Simulation summary

PET-MAD-S 1.6+D3(BJ) (machine-learned potential) gives Cs2AgCuBr6 (space group I4/mmm) a shear modulus (Hill average) of 12.69 GPa, a Young's modulus (Hill average) of 31.64 GPa, an elastic constant C11 of 45.03 GPa, an elastic constant C12 of 21.16 GPa, an elastic constant C13 of 7.01 GPa and an elastic constant C33 of 33.12 GPa.